Simulation summary

## TiCp2(NH) adsorbed on N/Ti-terminated TiN(100)
rev-vdW-DF2 results
shortest adsorbate-to-substrate Ti–N bond distance: 2.04 angstrom
shortest adsorbate-surface Ti-Ti bond length: 2.83 angstrom
shortest adsorbate-to-substrate C–Ti bond distance: 2.41 angstrom
shortest adsorbate-to-substrate N–Ti bond distance: 2.04 angstrom
d_max(Ti-C) within the adsorbate: 2.42 angstrom
adsorbate Ti–H bond length: 1.95 angstrom